DFT results

formula & space group & method & result \\
\hline
rhombohedral LaZnAuAg intermetallic & R3m, rhombohedral & SevenNet-l3i5 (machine-learned potential) & C44 19.53 GPa; ν_VRH 0.379; speed of sound (longitudinal, polycrystalline) 3.214 km s⁻¹; shear sound speed (polycrystalline) 1.421 km s⁻¹; Debye temperature from elastic constants 168.8 K \\
Cd3Zn2SSe4 & R3m & DFT (PBEsol) & volume per atom 25 Å³ per atom \\